First-principles data

Calculations on C3H8S2 [P21/c] with r²SCAN+rVV10 yield an effective mass of electrons at an angle of 9° to the normal of the (100) plane of 1.1 m_0, a m_e* at 9° from c of 1.6 m_0 and an electron effective mass along [010] of 3.1 m_0.

Calculations on LiVP2Se6 [C2] with r²SCAN+rVV10 yield a formation enthalpy of -0.59 eV atom⁻¹.

Calculations on RhCa2Na3O6 [C2/m] with r2SCAN meta-GGA yield an average Bader volume of Na of 8.2 Å^3, an average Bader volume of Ca of 11.4 Å^3, an average Bader volume of Rh of 10.7 Å^3 and an average Bader volume of O of 15.3 Å^3.

Calculations on the 121Sb Mössbauer spectrum of Ba2SrSbO6 [Fm-3m] with r2SCAN meta-GGA yield a Sb isomer shift relative to InSb of 8.47 mm/s and a Sb Mössbauer quadrupole coupling constant e²qQ of 0.00 mm/s.

Calculations on Pu2UYN4 [P2/m] with r2SCAN meta-GGA yield a magnetization M of 1.29 μB per atom.

Calculations on Y6As2TeSe3 [C2/m] with r²SCAN+rVV10 yield a density of states at the Fermi level with spin-orbit coupling of 0.33 per eV per atom.

Calculations on ScFeNiGe2 [I-4m2] with r2SCAN meta-GGA yield an electric field gradient V_zz at Sc of -0.58 ×10²¹ V/m², an EFG asymmetry parameter η at the Sc site of 0.31, a magnitude of e²qQ/h at the Sc site of 3.08 MHz, a frequency of the uppermost Sc NQR line of 0.653 MHz, an electric field gradient V_zz at Fe of -2.94 ×10²¹ V/m² and an EFG asymmetry parameter η at the Fe site of 0.19.

With r2SCAN meta-GGA, we obtain for ZnRhGe [I4/mmm] an optical absorption per unit volume of a small spherical particle in water between 400 and 700 nm of 12 μm²/μm³ and an optical absorption per unit volume of a small spherical particle in water between 700 and 1350 nm of 6.2 μm²/μm³.

Calculations on Sc2Ti2Sb2N [I4/mmm] with r2SCAN meta-GGA yield a magnetization M of 0.00 μB per atom.

With r²SCAN+rVV10, we obtain for C8H4N4S2 [P2_1/c] a mean atoms-in-molecules (AIM) charge on C of 0.53 e, a mean atoms-in-molecules (AIM) charge on H of 0.10 e, a mean atoms-in-molecules (AIM) charge on N of -1.26 e and a mean atoms-in-molecules (AIM) charge on S of 0.22 e.

With r²SCAN+rVV10, we obtain for PuCa5Te6 [C2/m] a magnetic moment at the Pu site of 5.42 μ_B.

Calculations on In5AgZr4 [P4/mmm] with r2SCAN meta-GGA yield an electric field gradient V_zz at Ag of 0.88 ×10²¹ V/m² and an EFG asymmetry parameter η at the Ag site of 0.00.